Computed values

[DFT (r2SCAN)] NdPtSb (space group P6_3mc, #186): field gradient Vzz (Sb) = -5.45 ×10²¹ V/m², field gradient's asymmetry (Sb) = 0.00, quadrupole coupling size (Sb) = 71.6 MHz, highest NQR line (Sb) = 21.5 MHz
[DFT (r2SCAN)] Ca2RhTaO6 (space group P2_1/c, #14): bulk modulus = 188 GPa